Crystal; Space group; Case; Theory; Remark; Result
Bi-atom interstitial in amorphous SiCN:H film material with hydrogen concentration of 39 at.%; -; charge 0, mean over cells; PBEsol on r²SCAN geometries; "not checked against measurements; the glass is a bond-switching model; an electronic state is unsure"; E_m for migration 10 Å away from the lowest-energy site 2.15 eV
a-InGaZnO4 cooled at a rate of 270 × 10¹² K/s; -; "O atom (bonded to 3 In; 3.17 Å from the defect) at an O vacancy holding two H (charge 0; as two H on metals; the missing O was bonded to 2 In, 1 Ga and 1 Zn; nearest metals Ga at 1.8 Å, In at 2.2 Å, In at 2.3 Å, Zn at 2.3 Å and In at 3.6 Å)"; r2SCAN; "such values missed their lab check; a learned potential made the glass"; "electric quadrupole coupling constant C_Q of the O-17 nucleus 4.65 MHz; EFG tensor asymmetry 0.86"
tetragonal (P42/nmc) HfO2; -; clamped to the polar phase's (111) plane at +1% biaxial strain, in its own lowest orientation; HSE06 on r²SCAN+rVV10 geometries; the same calculation in r2SCAN+rVV10 missed its lab check; energy relative to the polar o-phase (Pca2_1) film 76.3 meV per formula unit
α-quartz SiO2; -; (N_{O} + V_{O}) complex, charge -1, atom: O with 2 Si at 1.61 to 1.67 Å, 2.5 Å from the defect; PBEsol ΔSCF on r²SCAN geometries; such values missed their lab check; ΔE_B(O 1s) relative to the perfect crystal -1.65 eV
structurally distorted (100)-oriented cubic TaN with a bare surface; -; O atom (bonded to N, and to Ta of the surface) of intact adsorbed N2O, coverage 0.65 per nm²; r²SCAN on r²SCAN+rVV10 geometries; "the thin slab distorts; the surface is metastable, as it has a lower form; at best metastable, as a reacted form is lower"; "Bader effective charge of oxygen in the ground state -0.71 e; final-state Bader charge of O, including the core-hole charge -0.50 e; change in adsorbate Bader electron population from the ground state to the core-hole state (overestimates electron transfer) 0.75"
hexagonal GaN; -; (V_{Ga} + V_{N}) complex, charge +1, spin 1/2, about C1 symmetry, nucleus: Ga with 4 N at 1.93 to 1.96 Å, 1.93 Å from the atom with the most spin; r²SCAN on HSE06 geometries; "the isotropic part lacks core polarization; in a test radical the isotropic part was over 25% off the all-electron value"; "isotropic hyperfine parameter a(⁶⁹Ga) -98.4 MHz; anisotropic part (A∥ − a_iso)/2 of the ⁶⁹Ga hyperfine interaction 1.12 MHz"
second intermediate in the aqueous cleavage of the Si-O bond of SiF-O at a corner of the cage Si4O6, whose other corners bear H (a cluster model of SiO2) by H3PO4; -; "3 further explicit waters, etchant at 1 mol/L, associative path; at this point: adduct"; B3LYP-D4/C-PCM; -; Si–O distance to the leaving group 1.762 Å
gas-phase EI fragmentation pathway B(O)H + e⁻ → BH + O⁺ + 2e⁻; -; -; B2GP-PLYP-D3(BJ)//ωB97X-D3(BJ); not checked against measurements; thermochemical threshold E_th(0 K) 23.28 eV
amorphous In-Ga-Zn oxide (In:Ga:Zn = 1:3:2); -; "Zn atom (bonded to 5 O; 3.90 Å from the defect) at an O vacancy holding two H (charge 0; as two H on metals; the missing O was bonded to 2 In and 1 Ga; nearest metals In at 1.8 Å, Ga at 1.8 Å, In at 2.3 Å, Ga at 3.1 Å and Ga at 3.2 Å)"; r2SCAN; "not checked against measurements; a learned potential made the glass; with the core hole its sign may differ"; "initial-state chemical shift of the Zn 1s binding energy from its mean in the defect-free film -0.31 eV; Zn 1s BE shift (initial state only, same atom, defective minus pristine) -0.03 eV"
amorphous TiO2 surface with an OH density of 4.1 nm⁻²; -; "reaction C5H13O3Si* + H2 → C5H14O3Si + H* at a full inhibitor layer of trimethoxy(propyl)silane (bound by Si(nPr)(OMe)3 + H* → SiC5H13O2* + CH4O; 2.0 per nm²), 1.46 nm² cell"; r²SCAN+rVV10; one patch of a glass that a learned potential made; zero-point energy correction to the transition-state energy relative to the separated reactants 0.19 eV
the gas-phase reaction CoF3 → CoF2 + F; -; -; ωB97M(2)//PBE0-D3(BJ); -; bond-breaking enthalpy at 298 K 282.0 kJ mol⁻¹
amorphous indium gallium zinc oxide with an atomic ratio of In:Ga:Zn = 2:3:1; -; "O atom (bonded to 1 In and 2 Ga; 3.01 Å from the defect) at an O vacancy (charge +2; the missing O was bonded to 1 In and 2 Ga; nearest metals In at 2.1 Å, Ga at 2.3 Å, Ga at 2.5 Å, Ga at 2.6 Å and Ga at 3.5 Å)"; r2SCAN; "such values missed their lab check; a learned potential made the glass"; "electric quadrupole coupling constant C_Q of the O-17 nucleus -4.20 MHz; EFG tensor asymmetry 0.74"
β-Si3N4; P63/m; Fe on Si's site, charge -1, spin 5/2, about Cs symmetry, nucleus: Si with 4 N at 1.68 to 1.75 Å, 3.01 Å from the atom with the most spin, mean of 3 alike; PBEsol on HSE06 geometries; -; Voronoi spin population of the atom 0.021 electrons
beta-Ga2O3; C2/m; Pt on Ga's site, octahedral Ga site, charge +1, no free-carrier scattering, 1e20 defects/cm³; PBEsol (partly with r²SCAN force constants) + T-matrix and Boltzmann transport; "the same calculation in r2SCAN missed its lab check on dopants that give free carriers; the defect's scattering is probably a little low"; "average inverse relaxation time for phonon-defect scattering at 1.5 THz 2.5 ns⁻¹; average inverse relaxation time for phonon-defect scattering at 2 THz 9.1 ns⁻¹; average inverse relaxation time for phonon-defect scattering at 3 THz 26 ns⁻¹; average inverse relaxation time for phonon-defect scattering at 4 THz 36 ns⁻¹; average inverse relaxation time for phonon-defect scattering at 6 THz 44 ns⁻¹"
OSG (SiCOH) with a Si-CH2-Si to Si-O-Si ratio of 1:3 (Si32C16O48H32 cell); -; one Kr atom, at one cell's bottleneck, in a ring of 12 Si, 3 C and 9 O atoms, centred 1.58 Å from the nearest atom of the undisturbed glass, closest contact Kr to H 2.45 Å; transition-state theory on r²SCAN+rVV10; "not checked against measurements; the glass is a bond-switching model; may hold only below about 10^5 Pa; uncertain by an order of magnitude or more; a real film may be far more permeable"; common logarithm of that cell's permeation coefficient in mol/(m s Pa) for a dilute gas at 25 °C -22.6
the reaction Al(CH3)* + H* → Al* + CH4* on Mo(321); -; -; RPBE//rev-vdW-DF2; this method puts whole depositions too far uphill; reaction energy for separately adsorbed reactants and products 0.34 eV
gas-phase dissociative electron attachment e⁻ + BF3(NCMe) → BF2(NCMe)⁻ + F; -; NCMe: acetonitrile; r²SCAN-D4//ωB97X-D3(BJ); not checked against measurements; thermochemical threshold E_th(0 K) 4.74 eV
rutile SnO2; -; Li_{Sn} defect; r2SCAN; the spin is unsure; "number of unpaired spins in charge state -1 2; number of unpaired spins in charge state -2 1; number of unpaired spins in charge state -3 0.0; local magnetic moment on the Li atom in charge state -1, within its PAW sphere -0.01 μ_B; local magnetic moment on the Li atom in charge state -2, within its PAW sphere 0.00 μ_B"
homogeneous gas reaction in which MoO2Cl2 and Al(CH3)3 swap ligands to yield MoO2(CH3)Cl and Al(CH3)2Cl; -; -; PBE0-D3(BJ)//ωB97X-D3(BJ); not checked against measurements; enthalpy of activation at 298 K (singlet pathway, from separated reactants) -39.7 kJ mol⁻¹
Si-terminated fluorite NiSi2(111) with one adsorbed N atom per cell; -; cut with its top layer 0.78 Å above the next (Ni) layer, 151 Å² surface cell; LAK + Boltzmann transport; the same calculation in r2SCAN missed its lab check on pure metals; "drift-momentum loss fraction 1 − p on electron scattering (specular = 0) 0.551; (ρ − ρ_bulk)·d per surface of a thick film 17.27 μΩ cm nm; diffuse electron scattering cross section per defect 6.2 Å²; rise in ρd above the clean-surface value, normalised to one defect per nm² 1.93 μΩ cm nm"
solution-phase reaction HF + SiHF2(OH) → SiF3(OH) + H2 (solvent: water); -; undissociated molecules at 1 mol/L in pure water, no explicit solvent; LC-ωPBE-D3(BJ)/SMD//B3LYP-D4; "checked against only a few measurements; the continuum hydrates HF too weakly"; G(products) − G(reactants) at 25 °C -100.0 kJ mol⁻¹
NbAl3; I4/mmm, No. 139; off-center H on the Al site, the 4d Al site, D022 structure; r²SCAN + defect scattering theory; "not checked against measurements; only the initial slope, as a whole at.% may add far less; may not be converged with the cell's size"; "orientationally averaged specific residual resistivity (dilute limit) 93.0 μΩ cm per at.%; dilute-limit defect resistivity per at.% for current along a 52.2 μΩ cm per at.%; out-of-plane (c-axis) residual resistivity per at.%, dilute limit 174 μΩ cm per at.%"
gas-phase dissociative ionization e⁻ + Cu(OMe)2 → Cu(OMe) + OCH3⁺ (rearranged) + 2 e⁻; -; -; PBE0-D3(BJ)//ωB97X-D3(BJ); "not checked against measurements; the double hybrid and the other functionals disagree"; thermochemical threshold E_th(0 K) 9.97 eV
the reactant complex of the gas-phase reaction Ru(chd)(CO)2 + SiH(OSiH3)3 → RuH(Si(OSiH3)3)(chd)(CO)2; -; "singlet; second reactant: a molecular model of a hydride; surface modeled: silica; chd: 1,3-cyclohexadiene"; ωB97M-V//ωB97X-D3(BJ); not checked against measurements; relative enthalpy ΔH at 298 K (isolated reactants taken as zero) -66.6 kJ mol⁻¹